At the DFT-PBE level, Te substituting for Br (site 2 of 2) in Cs2SnBr3I3 (space group Fmm2) (1 in 12) shows a lattice parameter along the a axis of 11.48 Å, a b-axis length of 12.06 Å, a c-axis lattice parameter of 11.62 Å, a mean separation between the doped site and its nearest neighbour (NN) of 2.825 Å and a relative variation of the volume per atom of 0.444 %.

According to DFT-PBE, trigonal zirconium(IV) telluride (space group P-3m1) (ε_biaxial = +1.5%, strain plane (0001)) has a mean density of states in a window of roughly ±0.4 eV centred on E_F of 0.330 states/eV per atom.

According to SevenNet-0+D3(BJ) (machine-learned potential), monoclinic ordered Ge0.5Sn0.5O2(0 0 1) (space group P21/c) (thickness t = 5.1 Å) has an E_surf of 1.4 J/m2.

According to rVV10, the neutral bromine vacancy in tetragonal bismuthyl bromide (24-atom supercell, referenced to the pure elements) has an E_f of 3.2 eV.

At the SevenNet-0 (machine-learned potential) level, a neutral silicon-on-titanium antisite in orthorhombic TiSi2O6 (space group C222) (36-atom supercell, referenced to the pure elements) shows an E_f of 1.1 eV.

According to DFT-PBEsol, cubic ordered Zn0.25Cd0.75S (space group P-43m) has an alloy formation enthalpy from the F-43m parent compounds CdS and ZnS of 9.808 meV/atom.

According to DFT-PBEsol, rhombohedral Li2TaNbO6 (space group R-3) has a m_e* of 0.61 mₑ.

According to SevenNet-0 (machine-learned potential), tetragonal Zn2SO (space group P-4m2) has a shear modulus (VRH average) of 30.85 GPa, a Young's modulus (Voigt–Reuss–Hill average) of 82.39 GPa, an alloy formation enthalpy from the F-43m parent compounds ZnO and ZnS of 98.78 meV/atom, a polycrystalline Poisson's ratio ν (Hill average) of 0.335, a speed of sound (longitudinal, polycrystalline) of 5.167 km/s and a transverse acoustic velocity v_T in polycrystalline form of 2.572 km/s.

According to DFT (r2SCAN), monoclinic SrCaZn4P4(0 1 0) (space group C2/m) (thickness t = 6.0 Å) has an E_surf of 0.8 J/m2.

At the DFT (r2SCAN) level, tetragonal double perovskite Sr2GaSbO6(1 0 0) (thickness t = 8.3 Å) shows an ionization potential of 6.2 eV.

At the PW91 level, Ti2SiGe (space group C2/m) shows a mean density of states in a window of roughly ±0.2 eV centred on E_F of 0.560 states/eV per atom and an average v_F of 3.216 10⁵ m/s.

According to revPBE, monoclinic InGaAlAs3(0 1 0) (space group Cm) (thickness t = 8.2 Å) has an ionization potential of 4.9 eV.